First-principles data

Q: What does DD-r2SCAN give for Zn on Y's site in cubic Y2O3 (space group Ia-3) (on the Y site with 6 O neighbours at a mean 2.28 Å, net spin 2 μB at charge +1 and 1 μB at charge 0) (remark: the same atoms are lower as another defect; the host also self-traps holes; such values missed their lab check)?
A: The Eem for hole capture at q = 0 (vertical, if radiative) is 0.38 eV and the optical ionization energy (vertical) for hole detrapping from charge +1 is 2.93 eV.

Task: estimate the PBEsol ΔSCF on r2SCAN+rVV10 geometries result for an S atom (in SH; bonded to H, and to In of the surface) of the adsorbed product of the step H2S → SH* + H* (H2S dissociates at a bond to H) on bare InP(110) (coverage 0.68 per nm²) (remark: its lab check passed, but had no case like this; the product may have lower forms).
Answer: EB(S 2p3/2) (adsorbate-free surface E_vac = 0, calibrated to one experimental line) 166.16 eV

Task: estimate the r2SCAN+rVV10 result for the etch step (*Si)2(*SiBr)SiBr + Cl2(g) → (*Si)2SiBrCl + *SiBrCl (Cl2 breaking the Si-Si dimer bond) on Br/Si(100)-(2×1) with Br-Si-Si-Br dimers (A_cell = 1.18 nm²) (remark: this method missed its lab check on barriers; a lower path may exist).
Answer: energy barrier from the adsorbed reactants to the transition state 0.95 eV, barrier height relative to the separated reactants 0.75 eV, reverse barrier height 1.68 eV and overall activation barrier ΔE‡ (largest uphill difference between any state and a subsequent one) 0.95 eV

Task: estimate the RPBE//r2SCAN+rVV10 result for the reaction Pd* + 2 Cl* + 2 HNMe2(g) → Pd vacancy + Pd(NMe2)2(g) + 2 HCl(g) at a top Pd atom (originally bonded to 4 Cl) on (110)-oriented α-PdCl2 (1.55 nm² slab cell) (remark: r2SCAN+rVV10 missed its lab check on which materials etch).
Answer: overall ΔE per removed atom 3.08 eV